formula	space group	system	functional	remark	¹⁷O isotropic hyperfine coupling constant [MHz]	A_dip(¹⁷O) (A∥ = A_iso + 2A_dip) [MHz]
rutile TiO2	P42/mnm	Ir on Ti's site, charge 0, spin 1/2, about C2h symmetry, nucleus: O with 3 Ti at 1.95 to 1.98 Å, 4.08 Å from the atom with the most spin, mean of 4 alike	r2SCAN on HSE06 geometries	in a test radical the isotropic part was over 25% off the all-electron value	-0.59	-0.51
corundum (Al2O3)	-	Ga–C complex (Ga_Al–C_Al), charge +3, spin 1, about C1 symmetry, nucleus: O with 4 Al at 1.89 to 2.05 Å, 4.49 Å from the atom with the most spin	r2SCAN on HSE06 geometries	in a test radical the isotropic part was over 25% off the all-electron value	-21.6	-20.2